Calculated properties

With PET-OMat-S (machine-learned potential), we obtain for NaZn2Al2 in I4/mmm (remark: without LO-TO splitting) a top zone-centre optical mode of 339 cm⁻¹.
With optB88-vdW, we obtain for InBPSb in R3m, no. 160 (remark: without LO-TO splitting) a top zone-centre optical mode of 662 cm⁻¹.